Formula, Space group, Case, Theory, Remark, Result
In4B4P2Sb3As3, Fmm2, -, PET-OMAD-S (machine-learned potential), -, bulk modulus 78 GPa
Co2AsTe2, P6_3/mmc, "2D sheet, 4-layer stack", r²SCAN+rVV10, -, density of states within about 0.2 eV of the Fermi level 0.460 states/eV per atom
GaScSr2O5, Cm, "lead substitutional on gallium (Pb_Ga), substituted fraction x = 1/4", mBEEF, -, net spin moment of the cell 1 μB; largest spin moment on one atom 0.191 μB
ordered Pt3Ge1.5Si0.5, Amm2, -, PET-OMat-S (machine-learned potential), -, formation energy -0.5 eV/atom
Ba2ScO4, I4/mmm, "(100) surface, 10.3 Å film", HSE06, -, density of states within about 0.2 eV of the Fermi level 0.669 states/eV per atom
VMoS2Se2, P-6m2, "antimony substitutional on molybdenum (Sb_Mo), substituted fraction x = 1/4", rVV10, -, lattice constant a 3.371 Å; lattice constant c 12.37 Å; mean distance from the doped site to its 6 nearest neighbours 2.724 Å; change in volume per atom 3.875 %
ordered Cd0.625Zn0.375Se, Cm, "neutral cadmium antisite on the zinc site (Cd_Zn) (site 1 of 3), 32-atom simulation cell, with respect to the elemental phases", HSE06, doubtful: it includes the strain energy of another functional's geometry, formation energy 0.1 eV
MgCaP2Te5Se, P1, -, LDA, doubtful: it includes the strain energy of another functional's geometry, energy of mixing from CaMgP2Se6 and CaMgP2Te6 in the R3 structure 4.748 meV/atom
NbWS3Se, P3m1, "neutral S vacancy (site 1 of 6), 48-atom cell, from the pure elements", r²SCAN+rVV10, -, formation energy 3.9 eV
KUF6, R-3, "(11-20) surface, 7.7 Å film", r2SCAN, -, electron affinity 5.0 eV
Mo2Y2Ge2C, C2/m, "(100)-oriented surface, 9.2 Å thick layer", r2SCAN, -, density of states within about 0.2 eV of the Fermi level 0.517 states/eV per atom
NiPt2Si4, R-3m, -, r2SCAN, -, lattice constant a 3.779 Å; lattice constant c 25.30 Å